{"formula": "monoclinic sodium nickel oxide", "sg": "No. 13", "xc": "r2SCAN+U", "ρ_calc [g/cm³]": 4.81, "energy above the convex hull of competing phases [meV atom⁻¹]": 13, "experiment": "NaNiO2 (monoclinic low-temperature form, C2/m): density = 4.72 g/cm³"}
{"formula": "cubic SiNH", "sg": "No. 198", "xc": "GGA-PBE", "ρ_calc [g/cm³]": 2.52, "energy above the convex hull of competing phases [meV atom⁻¹]": 116, "atomization energy per atom [eV atom⁻¹]": 4.54}
{"formula": "triclinic Ni₂Mn₅O₁₂", "sg": "No. 2", "xc": "GGA-PBE", "ρ_calc [g/cm³]": 4.92, "energy above the convex hull of competing phases [meV atom⁻¹]": 32, "atomization energy per atom [eV atom⁻¹]": 4.97}
{"formula": "monoclinic rubidium hydroxide", "sg": "No. 11", "xc": "r2SCAN+rVV10", "ρ_calc [g/cm³]": 3.50, "energy above the convex hull of competing phases [meV atom⁻¹]": 22, "atomization energy per atom [eV atom⁻¹]": 3.44, "experiment": "density = 3.203 g/cm³ (284 K)"}